DFT results

DFT-r2SCAN run on ordered Ga₀.₈Al₀.₂P₀.₄As₀.₆ (space group R3m) finished: min. optical phonon freq. at Γ (imag. as negative) = 48.66 cm⁻¹, average κ_L at 300 K = 32.66 W/(m·K), lattice contribution to the thermal conductivity normal to the c axis at 300 K = 37.89 W/(m·K), average lattice thermal conductivity of the isotopically pure crystal at 300 K = 33.34 W/(m·K)
DFT-HSE06 run on SnPd₂Rh (space group P4/mmm), fixed RhNi₂Sn cell finished: min. optical phonon freq. at Γ (imag. as negative) = 159.8 cm⁻¹
DFT-PBEsol run on cubic perovskite strontium ferrate(IV) (space group Pm3̄m), biaxially strained by +1.5% in the (110) plane finished: min. optical phonon freq. at Γ (imag. as negative) = 146.1 cm⁻¹
DFT-HSE06 run on K₂CsI₃ (space group P3̄m1) finished: min. optical phonon freq. at Γ (imag. as negative) = 34.95 cm⁻¹
GAM run on Sb₃Se₂ (space group R3̄m), -3.6% equibiaxial strain in (0001), other strain components zero finished: min. optical phonon freq. at Γ (imag. as negative) = 18.82 cm⁻¹
PET-OMat-S+D3(BJ) (machine-learned potential) run on NaRbKSb (space group F-43m) finished: min. optical phonon freq. at Γ (imag. as negative) = 25.39 cm⁻¹
DFT-r2SCAN run on ZnFr₄Sb₂ (space group R3̄m) finished: min. optical phonon freq. at Γ (imag. as negative) = 18.55 cm⁻¹
DFT-HSE06 run on Sn₂ZnZr (space group P4/mmm) finished: min. optical phonon freq. at Γ (imag. as negative) = 66.03 cm⁻¹
PET-OMat-S (machine-learned potential) run on Pd₅Pt (space group P6̄m2) finished: min. optical phonon freq. at Γ (imag. as negative) = 29.92 cm⁻¹
DFT-r2SCAN run on AlGa₂P₂As (space group Imm2), biaxially strained by +1% in the (010) plane finished: min. optical phonon freq. at Γ (imag. as negative) = 104.5 cm⁻¹, average κ_L at 300 K = 39.73 W/(m·K), average lattice thermal conductivity of the isotopically pure crystal at 300 K = 40.66 W/(m·K)
WC run on ordered Cd₀.₂Zn₀.₈S₀.₂Se₀.₈ (space group I4̄m2) finished: min. optical phonon freq. at Γ (imag. as negative) = 30.15 cm⁻¹
DFT-r2SCAN run on InSc₂YN₄ (space group P4/mmm), biaxially strained by +1% in the (001) plane finished: min. optical phonon freq. at Γ (imag. as negative) = 75.60 cm⁻¹
BEEF-vdW run on barium pyrophosphate (Ba₂P₂O₇) (space group C2/m) finished: min. optical phonon freq. at Γ (imag. as negative) = -50.30 cm⁻¹
PET-OMat-S (machine-learned potential) run on ZrTiBSe (space group R3m) finished: min. optical phonon freq. at Γ (imag. as negative) = 176.3 cm⁻¹
PET-OMAD-S+D3(BJ) (machine-learned potential) run on LuLa₃S₆ (space group P3m1) (remark: doubtful: it relaxed to a cell whose proportions differ from the given one's by over 8%) finished: min. optical phonon freq. at Γ (imag. as negative) = 43.78 cm⁻¹
Stillinger-Weber (force field) run on ordered Cd₀.₂₅Zn₀.₇₅Se₀.₅Te₀.₅ (space group Pm), biaxially strained by -3.6% in the (010) plane finished: min. optical phonon freq. at Γ (imag. as negative) = 70.58 cm⁻¹